We ran rMS-RPBEl on Sc₂FeVO₆ [R3] (under biaxial strain of -0.8% in the (0001) plane) and found that its calculated Eg is 0.0 eV.

When Sc₄In₃Se [Cmmm] is calculated with r²SCAN, the density ρ is 5.230 g/cm3, the mean nearest-neighbour distance is 2.806 Å, the lattice constant a is 9.362 Å, the lattice parameter b is 11.58 Å, the unit-cell parameter c is 3.534 Å and the average of the 6 shortest interatomic distances from the Se site is 2.712 Å.

We ran r2SCAN+rVV10 on ZrHfSe₂Te₂ [P2/m] (uniaxial strain ∥ [100]: +3%) and found that its maximum first-shell Zr–neighbour separation r_max is 2.904 Å and its mean transverse strain ε_trans is -0.206 %.

We ran r2SCAN+rVV10 on Nb₄W₂CoNi [R3̄m] (under biaxial strain of -1% in the (0001) plane) and found that its average DOS within approximately ±0.2 eV of the Fermi level is 0.852 states/eV per atom, its spin polarisation of the electronic states near the Fermi level is 1.69 % and its largest local magnetic moment (spin contribution) is 1.609 μB.

When FePt₆Ni [P4/mmm] (under biaxial strain of +1% in the (001) plane) is calculated with PBEsol+DMFT, the max. long-lived d moment (PM state) is 2.913 μB and the max. d-shell μ_inst is 3.062 μB.

When Nb3SnS5Se3 [P3m1] is calculated with vdW-DF2, the calculated Eg is 0.0 eV.

When Zr₃Se₂ [I4/mmm] (under 4.5 GPa pressure) is calculated with r2SCAN+D3(BJ), the lattice constant a is 3.593 Å, the unit-cell parameter c is 15.71 Å, the density ρ is 7.069 g/cm3, the mean nearest-neighbour distance is 2.721 Å, the minimum first-shell coordination distance d_min of Se is 2.705 Å and the maximum first-shell Se–neighbour separation r_max is 2.784 Å.

When Hg2SeTe [I212121] is calculated with MACE-MPA-0 (machine-learned potential), the heat of formation is -0.2 eV/atom.